At the HSE06 hybrid DFT level, the MgBa2B2S6(20-1) surface (space group C2/m, monoclinic) (S-terminated, with B beneath, from the bulk band edges) shows an electron affinity (EA) of 4.08 eV.
According to HSE06 hybrid DFT, a (001)-oriented surface of Cs2TlBr5 (cesium thallium bromide) (space group Pnma, orthorhombic) (CsBr3-terminated, with Tl beneath, from the bulk band edges) has an electron affinity (EA) of 4.60 eV.
According to r²SCAN+rVV10, the C10H12CdN4O4(101) surface (space group P-1, triclinic) (terminated by OH (out of C2O2N2H4), with C (out of CH), C and H beneath, from the bulk band edges) has an electron affinity (EA) of 2.35 eV.
At the HSE06 hybrid DFT level, the (-111) surface of FeNbF6 (space group P-1) (ending in F over 2 F, from the bulk band edges) shows an electron affinity (EA) of 4.09 eV.
According to HSE06 hybrid DFT, the intermetallic TiFeRhAl(100) surface (space group F-43m, cubic) (FeRh-terminated, with TiAl beneath, from the bulk band edges) has an electron affinity (EA) of 2.79 eV.
At the HSE06 hybrid DFT level, the (11-1) surface of VPS4 (space group C2/m) (ending in S over S, P and V, from the bulk band edges) shows an electron affinity (EA) of 4.84 eV.
According to r²SCAN+rVV10, the (11-3) surface of Y6OsI10 (space group P-1) (ending in 4 I (out of Y4OsI10) over Y, Y4OsI6 (out of Y4OsI10) and Y, from the bulk band edges) has an electron affinity (EA) of 4.00 eV.
At the r²SCAN+rVV10 level, the (11-20) surface of SnGe7Te8 (space group R3m) (ending in SnGe3Te4 over Ge4Te4, from the bulk band edges) shows an electron affinity (EA) of 4.11 eV.